DFT results

Compound	Space group	Case	Theory	Remark	Result
scandium trialuminide (Al3Sc)	Pm-3m, no. 221	unsupported (110) film with a thickness of 1.3 nm, made, 9 atomic planes, both outermost planes Al, [001] transport at 300 K, from projections onto atom-centered spheres	r2SCAN	-	share of the ballistic conductance (layer 1 from the top, Al) 6.6 %; share of the ballistic conductance (layer 2 from the top, Al/Sc) 19.6 %; share of the ballistic conductance (layer 3 from the top, Al) 4.7 %; share of the ballistic conductance (layer 4 from the top, Al/Sc) 16.7 %; share of the ballistic conductance (layer 5 from the top, Al) 4.9 %; share of the ballistic conductance (layer 6 from the top, Al/Sc) 16.7 %
cobalt aluminide (CoAl)	Pm-3m, no. 221	unsupported (110) film with a thickness of 3.99 nm, made, 20 atomic layers thick, [001] transport at 300 K, states projected onto atom-centered spheres	PBEsol	-	share of the ballistic conductance (layer 7 from the top, Al/Co) 4.3 %; share of the ballistic conductance (layer 8 from the top, Al/Co) 4.4 %; share of the ballistic conductance (layer 9 from the top, Al/Co) 4.4 %; share of the ballistic conductance (layer 10 from the top, Al/Co) 4.4 %
cobalt monosilicide (CoSi)	P213, no. 198	isolated [100] wire in vacuum, 0.78 nm in diameter,, 20 atoms per unit cell, composition Co10Si10, T = 300 K, transport along the wire axis, projected onto atomic spheres	r2SCAN	magnetic here, unlike the bulk, perhaps spuriously; functionals differ widely on its moments	share of the ballistic conductance (on the undercoordinated atoms) 89.0 %
nickel disilicide (NiSi2)	Fm-3m, no. 225	unsupported (100) film with a thickness of 0.72 nm, made, 5 atomic planes, both outermost planes Si, [011] transport at 300 K, from projections onto atom-centered spheres	r2SCAN	-	share of the ballistic conductance (layer 1 from the top, Si) 22.7 %; share of the ballistic conductance (layer 2 from the top, Ni) 22.8 %; share of the ballistic conductance (layer 3 from the top, Si) 9.0 %
cobalt disilicide (CoSi2)	Fm-3m, no. 225	unsupported (111) film with a thickness of 1.84 nm, made, atomic layers: 18, termination: Si on Co (both surfaces), as-cut outer layer spacing: 0.77 Å, adsorbate: N (ordered, top surface, 8.2 atoms/nm²), temperature: 300 K, current direction: [10-1], projection: atomic spheres	r2SCAN	the adsorbed layer is unstable against desorbing as molecules	share of the ballistic conductance (on the adsorbed N) 1.8 %; share of the ballistic conductance (layer 1 from the top, Si) 1.2 %; share of the ballistic conductance (layer 2 from the top, Co) 8.6 %; share of the ballistic conductance (layer 3 from the top, Si) 1.1 %; share of the ballistic conductance (layer 4 from the top, Si) 1.4 %; share of the ballistic conductance (layer 5 from the top, Co) 10.6 %
molybdenum phosphide (MoP)	P-6m2, no. 187	unsupported (0001) film with a thickness of 1.11 nm, made, 7 atomic layers, Mo-terminated on both sides, ordered N adlayer of 5.5 atoms/nm² on the top surface, T = 300 K, transport along [11-20], projected onto atomic spheres	r2SCAN	-	share of the ballistic conductance (on the adsorbed N) 1.1 %; share of the ballistic conductance (layer 1 from the top, Mo) 20.7 %; share of the ballistic conductance (layer 2 from the top, P) 1.5 %; share of the ballistic conductance (layer 3 from the top, Mo) 21.1 %; share of the ballistic conductance (layer 4 from the top, P) 1.5 %; share of the ballistic conductance (layer 5 from the top, Mo) 24.8 %
nickel monosilicide (NiSi)	Pnma, no. 62	unsupported (001) film with a thickness of 0.56 nm, made, 8-atomic-layer slab, Si-terminated on both sides, unrelaxed spacing of 0.59 Å to the subsurface Ni layer, T = 300 K, transport along [010], projected onto atomic spheres	r2SCAN	a slightly lower magnetic state may exist	share of the ballistic conductance (layer 1 from the top, Si) 8.7 %; share of the ballistic conductance (layer 2 from the top, Ni) 19.6 %; share of the ballistic conductance (layer 3 from the top, Ni) 18.1 %; share of the ballistic conductance (layer 4 from the top, Si) 3.6 %
NiAl	Pm-3m	free-standing 1.07 nm thick (111) film, 13 atomic layers, both faces Al-terminated, with 7.1 H atoms/nm² adsorbed in an ordered layer on the top face, 300 K, current along [10-1], by projection on atomic spheres	r2SCAN	-	share of the ballistic conductance (layer 12 from the top, Ni) 12.7 %; share of the ballistic conductance (layer 13 from the top, Al) 2.5 %
copper (Cu)	Fm-3m, no. 225	isolated [110] wire in vacuum, 0.76 nm in diameter,, resolved by projection on spheres around the atoms, axial current, 300 K, 10 atoms in the 1D unit cell	r2SCAN	-	share of the ballistic conductance (on the undercoordinated atoms) 80.0 %
molybdenum disilicide (MoSi2)	I4/mmm, no. 139	unsupported (101) film with a thickness of 0.59 nm, made, atomic layers: 6, termination: Si on Mo (both surfaces), as-cut outer layer spacing: 0.99 Å, adsorbate: F (ordered, top surface, 7.4 atoms/nm²), temperature: 300 K, current direction: [010], projection: atomic spheres	r2SCAN	-	share of the ballistic conductance (on the adsorbed F) 0.6 %; share of the ballistic conductance (layer 1 from the top, Si) 2.0 %; share of the ballistic conductance (layer 2 from the top, Mo) 28.7 %; share of the ballistic conductance (layer 3 from the top, Si) 2.6 %; share of the ballistic conductance (layer 4 from the top, Si) 2.5 %; share of the ballistic conductance (layer 5 from the top, Mo) 53.1 %
tungsten (W)	Im-3m, no. 229	unsupported (111) film with a thickness of 1.19 nm, made, 13 atomic layers thick, [10-1] transport at 300 K, states projected onto atom-centered spheres	r2SCAN	-	share of the ballistic conductance (layer 7 from the top) 3.6 %
aluminum (Al)	Fm-3m, no. 225	unsupported (111) film with a thickness of 1.15 nm, made, 5 atomic layers thick, [10-1] transport at 300 K, states projected onto atom-centered spheres	r2SCAN	-	share of the ballistic conductance (layer 1 from the top) 21.3 %; share of the ballistic conductance (layer 2 from the top) 19.3 %; share of the ballistic conductance (layer 3 from the top) 18.7 %